DFT results

When Al4AsPSb2 (P2/m, #10) is calculated with LAK, the DOS near EF (about ±0.4 eV) is 0.320 states/eV per atom.

We ran GGA-PBEsol on Ni3Cu2Al (P-3m1) and found that its DOS near EF (about ±0.4 eV) is 0.920 states/eV per atom, its Hill-averaged shear modulus GH is 81.07 GPa, its VRH-averaged elastic modulus E is 213.1 GPa, its elastic stiffness c11 is 333.7 GPa, its elastic stiffness c12 is 136.1 GPa and its elastic stiffness c13 is 106.9 GPa.

We ran GGA-PBEsol on a neutral nickel-on-aluminum antisite (next to 3 Ni) in AgAl3Ni (R3m, #160) (supercell size: 35 atoms) and found that its DOS near EF (about ±0.4 eV) is 0.536 states/eV per atom.

When C substituting for P in SrPd3P (Pm) (1 in 6) is calculated with GGA-PBEsol, the DOS near EF (about ±0.4 eV) is 0.403 states/eV per atom.

We ran GGA-PBEsol on a neutral vacant palladium site in BaGePd2 (P63/mmc, #194) (supercell size: 32 atoms) and found that its DOS near EF (about ±0.4 eV) is 0.570 states/eV per atom.

We ran r²SCAN on neutral interstitial palladium in In2PdRh3Y2 (P3m1, #156) (supercell size: 32 atoms) and found that its DOS near EF (about ±0.4 eV) is 0.536 states/eV per atom.

When a neutral vacant molybdenum site in MoNb4Si3 (C2/c, #15) (supercell size: 32 atoms) is calculated with HSE03, the DOS near EF (about ±0.4 eV) is 0.507 states/eV per atom.

When silver on the iron site (next to 4 Fe and 4 Ge) in D03 Fe3Ge (dopant: Ag, 16.7%) is calculated with r²SCAN, the DOS near EF (about ±0.4 eV) is 0.522 states/eV per atom, the spin polarization near the Fermi level is -36.33 %, the net spin magnetization integrated over the cell is 13.11 μ_B and the maximum spin magnetic moment on a single atom is 2.869 μ_B.

When iridium on the cobalt site (site 2 of 3) in Al7Co5Cu2 (P4/mmm, #123) (dopant: Ir, 10%) is calculated with GGA-PBEsol, the DOS near EF (about ±0.4 eV) is 0.405 states/eV per atom.

We ran r²SCAN on zinc on the platinum site in PdPt2RhSc4 (R-3m, #166) (on 1 of 8 sublattice sites) and found that its DOS near EF (about ±0.4 eV) is 0.542 states/eV per atom.

We ran AM05 on phosphorus on the selenium site (3-fold site) in a sheet of PtS2Se4Ta2 (dopant: P, 8.33%) and found that its DOS near EF (about ±0.4 eV) is 0.204 states/eV per atom.

We ran DFT-LDA on a neutral vacant iridium site in IrSrTa (P4/nmm, #129) (supercell size: 24 atoms) and found that its DOS near EF (about ±0.4 eV) is 0.808 states/eV per atom.

When CaGa6Ni (P4/mmm, #123) is calculated with DFT-LDA, the DOS near EF (about ±0.4 eV) is 0.278 states/eV per atom.

We ran GGA-PBEsol on AgAu2CuGe8P8 (P2, #3) and found that its DOS near EF (about ±0.4 eV) is 0.321 states/eV per atom.

We ran vdW-DF-C09 on lanthanum on the yttrium site in FeSiY (P4/nmm, #129) (on 1 of 8 sublattice sites) and found that its DOS near EF (about ±0.4 eV) is 0.869 states/eV per atom.

We ran GGA-PBEsol on a neutral vacant manganese site (site 1 of 2) in Mn3RuS6 (R-3, #148) (supercell size: 30 atoms) (remark: not the ground state) and found that its DOS near EF (about ±0.4 eV) is 0.519 states/eV per atom, its spin polarization near the Fermi level is -16.55 %, its net spin magnetization integrated over the cell is 18.08 μ_B and its maximum spin magnetic moment on a single atom is 2.373 μ_B.

When a neutral vacant molybdenum site (next to 6 Se) in Mo3Se7TaTe (Cm, #8) (supercell size: 24 atoms) is calculated with mBEEF, the DOS near EF (about ±0.4 eV) is 0.306 states/eV per atom.

When a neutral interstitial xenon atom in In2RhY6 (P-62m, #189) (supercell size: 27 atoms) is calculated with GGA-PBEsol, the DOS near EF (about ±0.4 eV) is 1.062 states/eV per atom.

We ran rVV10 on a neutral Te-on-S antisite (site 1 of 5) in Hf3ZrS5Te3 (P3m1) (48-atom cell) and found that its DOS near EF (about ±0.4 eV) is 0.255 states/eV per atom.

We ran r²SCAN+D3(BJ)-ATM on Sn substituting for In (site 2 of 2) in Sc12ZrIn3 (P4/mmm) (1 in 6) and found that its DOS near EF (about ±0.4 eV) is 1.343 states/eV per atom.

We ran GGA-PBEsol on platinum on the gold site (10-fold site) in Au2Cu2Sn (I4mm, #107) (on 1 of 10 sublattice sites) and found that its DOS near EF (about ±0.4 eV) is 0.321 states/eV per atom.

When CrRu2Zn (P4/mmm) is calculated with DFT-LDA, the DOS near EF (about ±0.4 eV) is 0.888 states/eV per atom.

We ran GGA-PBEsol on scandium on the niobium site in IrNb3 (Pm-3n, #223) (on 1 of 24 sublattice sites) and found that its DOS near EF (about ±0.4 eV) is 0.738 states/eV per atom.

We ran rev-vdW-DF2 on a neutral Ti vacancy (15-fold site) in Ti7Al6 (R-3m) (52-atom cell) and found that its DOS near EF (about ±0.4 eV) is 0.879 states/eV per atom.